At the PET-OMat-S (machine-learned potential) level, Au4AgPdSn2 [R3m] shows a lowest Γ-point phonon frequency excluding acoustic modes (imaginary reported as negative) of 20.03 cm⁻¹. At the revPBE level, GaAl2Sb2As [Imm2] shows a volume of 28.4 Å³ per atom. At the PBE+D2 level, Y2In3GaN6 [Pmm2] (at 4 GPa) shows a theoretical band gap of 0.00 eV. According to PBE, Hf2Ta3WC6 [Cm] has an a of 13.89 angstrom, a b-axis lattice constant of 3.192 angstrom, a unit cell dimension c of 6.376 angstrom, a calculated density of 13.95 g/cm³, a mean NN distance of 2.231 angstrom and an angle β between the conventional lattice vectors a and c of 103.3 deg. At the MACE-MPA-0 (machine-learned potential) level, Ag4OS [P-43m] shows a polycrystalline shear modulus in the Voigt-Reuss-Hill approximation of 5.19 GPa, a modulus of elasticity (Hill average) of 15.10 GPa, an elastic stiffness constant C11 of 58.86 GPa, an elastic stiffness constant C12 of 51.75 GPa and an elastic stiffness constant C44 of 6.70 GPa. At the PBE+U level, Ag2CrMn3O8 [R-3m] shows an a of 6.222 angstrom and a unit cell dimension c of 15.07 angstrom. According to MACE-MPA-0 (machine-learned potential), RuCo2PdSi8 [P4/mmm] has an elastic stiffness constant C44 of 69.74 GPa, a polycrystalline Poisson's ratio ν (Hill average) of 0.387, an aggregate compressional wave velocity VP of 6.402 km s⁻¹, a transverse acoustic velocity vT in polycrystalline form of 2.753 km s⁻¹ and a Debye characteristic temperature from elastic data of 382.8 K. According to r²SCAN+rVV10, TiS2 [P-3m1] (remark: without LO-TO splitting) has a highest-frequency Γ mode without LO–TO splitting of 380 cm⁻¹. According to rVV10, MoAsBr [P-6m2] (lattice fixed to that of MoPBr) has a mean NN distance of 2.618 angstrom and a ⟨dNN⟩ (As site, 3-fold coordination) of 2.572 angstrom. According to LDA, a two-dimensional structure of SbNbC2 (uniaxial ΔL/L0 = +2.4% along the in-plane direction orthogonal to a shortest lattice vector) has a theoretical band gap of 0.74 eV. At the PBE level, MgZn5O6 [P3m1] (+2% biaxial strain parallel to (0001)) shows a hole conductivity effective mass (directional harmonic mean) of 0.579 mₑ, an energy relative to the unstrained structure of 6.112 meV/atom and a ⟨σ∥⟩ (tension positive) of 3.919 GPa. According to PBE, a two-dimensional structure of HfTi2Se5Te (lattice fixed to that of HfZr2Se5Te) (remark: doubtful) has a mean density of states in a window of roughly ±0.2 eV centred on EF of 0.146 states/eV per atom. According to PBEsol, ordered Hf2TiSi0.5Ge0.5O8 [P-4m2] has a formation energy per atom of -3.16 eV per atom. At the SevenNet-0 (machine-learned potential) level, Ir3NiSi4 [Pm] shows a polycrystalline shear modulus in the Voigt-Reuss-Hill approximation of 43.40 GPa and a modulus of elasticity (Hill average) of 120.0 GPa. According to r2SCAN, InGa2AlP4 [Amm2] (-3% biaxial strain in the (100) plane, other dimensions held) has a theoretical band gap of 1.48 eV. According to revPBE, SbVO4 [Cmmm] (remark: doubtful: it includes the strain energy of another functional's geometry) has a formation energy per atom of -1.50 eV per atom. At the PBEsol level, MnFe2Ni [C2/m] (-1% biaxial strain in the (001) plane) (remark: doubtful) shows a total magnetic moment per atom of 0.51 μ_B/atom. At the PBE level, Mg2PBr [R3m] (-2% biaxial strain parallel to (11-20)) shows a volume of 27.6 Å³ per atom. At the HSE06@PBE level, ordered In0.5Ga0.5AlO3 [Cm] shows a theoretical band gap of 4.24 eV. According to r²SCAN+rVV10, ordered In2S1.5Te1.5 [C2/m] (+2% biaxial strain parallel to (100)) has an energy relative to the unstrained structure of 6.477 meV/atom and a ⟨σ∥⟩ (tension positive) of 1.854 GPa. At the r2SCAN level, NaCoGe2O6 [C222] shows a total magnetic moment per atom of 0.00 μ_B/atom. According to PBEsol, NbWC2 [Pmm2] has a mean density of states in a window of roughly ±0.2 eV centred on EF of 0.618 states/eV per atom and an average vF of 3.687 10⁵ m/s. According to PET-OMat-S (machine-learned potential), Fe13Mn3 [P4/mmm] has a B0 of 150 GPa. At the PBE+D3(BJ) level, YVSe4 [P3m1] (on the lattice of BiVSe4) shows a mean density of states in a window of roughly ±0.2 eV centred on EF of 1.069 states/eV per atom.